First-principles data

Co4PtNiAl2 (space group C2/m); PBEsol; a 8.131 Å; b 3.585 Å; c-axis lattice parameter 7.108 Å
Cu3AsSe4 (space group P-43m), antimony dopant on an arsenic site, site fraction 1/8; LDA (remark: doubtful: it includes the strain energy of another functional's geometry); substitutional energy -0.16 eV
(10-11) α-quartz germanium(IV) oxide surface (space group P3121), 13.8-Å-thick slab; EV93; valence band maximum below the vacuum level 7.07 eV
Mn21Au2C6 (space group R3m), two widely spaced dopants; MACE-MPA-0 (machine-learned potential); defect–defect interaction energy (negative if attractive) -0.943 eV
ordered In0.125Al0.875P0.125As0.875 (space group Cm), neutral aluminum-site vacancy (site 1 of 5), supercell of 32 atoms; r2SCAN; average nearest-neighbor outward relaxation at the defect site 0.018 Å; largest host-atom relaxation distance 0.227 Å
Mg2Zn2S3Te (space group P3m1), neutral Mg vacancy (next to 1 S and 3 Te), 32-atom cell; r2SCAN; average nearest-neighbor outward relaxation at the defect site -0.216 Å; largest host-atom relaxation distance 0.282 Å
(101) Th2Ge surface (space group I4/mcm), 4.6-Å-thick slab; HSE06 (remark: doubtful: it includes the strain energy of another functional's geometry); specific surface energy 1.37 J/m²
(100) Ti2Ir surface (space group I4/mmm), 6.1-Å-thick slab; LDA; WF 3.32 eV